crystal  symmetry  functional  remark  enthalpy of mixing ΔH_mix from the I-4m2 end members Hf2SnSiO8 and Ti2SnSiO8 [meV/atom]
ordered Hf0.5Ti0.5Sn0.5Si0.5O4  I-4m2, no. 119  PBE+U+D3(BJ)-ATM  doubtful: the cell and its end members may not have kept one structure  -18.17